With RPBE//rev-vdW-DF2, we obtain for the reaction (CH3)2NNH2* → CH3N(CH2)NH2* + H* on Ru(0001) precovered with 1.9 (Cp) per nm² (1.59 nm² cell) (remark: the clean surface's cell may differ in width) a ΔEa,app (covered − clean), with gas-phase reference states of 0.80 eV.